DFT results

tetragonal InAlPSb (P-4m2, tetragonal) | r2SCAN | bulk elastic modulus 62 GPa
Sc4RuIr3 (I4/mmm) | r2SCAN | density of states within about 0.2 eV of the Fermi energy 0.296 states/eV per atom
tetragonal PtPd2Mg (P4/mmm, tetragonal) | PBEsol (remark: without LO-TO splitting) | maximum zone-center phonon frequency (no LO-TO splitting) 274 1/cm
rhombohedral CsAcSSe (R3m, rhombohedral) | LAK | electron band mass 0.59 m0
orthorhombic PbCd4Se5 (Imm2, orthorhombic) | GAM | enthalpy of formation -0.49 eV per atom
tetragonal LaSbO4 (lanthanum orthoantimonate) (I4_1/a, tetragonal) | r2SCAN+D3(BJ)-ATM | calculated energy gap 3.51 eV
tetragonal MgHgSn2P4 (I-4, tetragonal), -1.6% uniaxial strain along [001] | MACE-MPA-0 (machine-learned potential) | E_strain 0.792 meV/atom | uniaxial stress (tension positive) -0.623 GPa
rhombohedral NaScBi2O6 (R3, rhombohedral), -1.5% biaxial strain in the (0001) plane | r2SCAN+D3(BJ) (remark: doubtful) | static k value 20.4